Calculated properties

hexagonal Ni$_6$CdZnB$_4$ (nickel cadmium zinc boride) (space group P6$_4$22) by r2SCAN -> volume 10 Å³ per atom
Pd20Te7 (space group R-3), (01-12) surface by r2SCAN -> H$_2$S adsorption energy ΔE$_{ads}$ in the molecular state from r2SCAN -0.87 eV